Simulation summary

formula & case & functional & remark & log10 of the uptake rate on TiSi2(001) over that on HfO2 (250 °C) & log10 of the uptake rate on TiSi2(001) over that on HfO2 (350 °C) \\
\hline
bare C54-TiSi₂(001) surface relative to amorphous HfO₂ (OH density 6.7 nm⁻²) & initial uptake of tetrakis(dimethylamido)hafnium after the inhibitor 3-hexyne (100 Pa; a layer with a one-molecule gap in each cell wherever it stays), precursor at 10 Pa & transition-state theory on r2SCAN+rVV10 (no better than guessing on published processes) & this method missed its lab check on sticking probabilities; first steps on ideal surfaces, not a film's selectivity; one patch of a glass that a learned potential made; the slab has a lower form; this approach missed its lab check on selectivity; uptake on TiSi2(001) is rough & -5.9 & -6.7 \\